Calculations on a surface Ti atom (bonded to 5 O, and to I of the adsorbate; 1.5 Å below the adsorbate-free surface's top heavy atom) beside reacted SiH2I2 (split into H2ISi (on O) and I (on Ti)) on OH-terminated anatase TiO2(001) (4.7 terminal OH nm⁻²) (coverage 0.78 per nm²) with HSE06 ΔSCF on r2SCAN+rVV10 geometries (remark: its lab check passed, but had no case like this; the real surface's full reconstruction is left out; its calibration, in a metal, may not carry over; other products may be lower; less sure for a transition metal in a compound) yield a Ti 2p3/2 BE (vs. E_vac of the adsorbate-free surface, one-point calibration to experiment) of 463.30 eV.